DFT (PBEsol) predicts that a Mn atom occupying a Nb lattice site (6-fold site) in Nb₂V₂C₃ in R3m (substituted fraction x = 1/8) has a substitution energy of 2.04 eV.

r2SCAN meta-GGA gives a B atom occupying an Al lattice site in beta-Al₂TiO₅ (substituted fraction x = 1/12) a substitution energy of 3.25 eV.